* InGaZnO4 quenched into the amorphous state at 3 K ps⁻¹, H atom (of a hydroxyl; nearest O at 0.968 and 2.64 Å; its O has Ga at 2.03 Å (which has 5 O), In at 2.26 Å (6 O), Zn at 2.38 Å (5 O)) at interstitial H (charge +1; as a hydroxyl; nearest metals Ga at 2.5 Å, Zn at 2.7 Å, Zn at 2.7 Å, In at 2.8 Å and Zn at 2.8 Å): HSE06 on r²SCAN geometries (remark: such values missed their lab check, which had only other elements; a learned potential made the glass) ²H C_Q 0.301 MHz, quadrupole asymmetry parameter η 0.02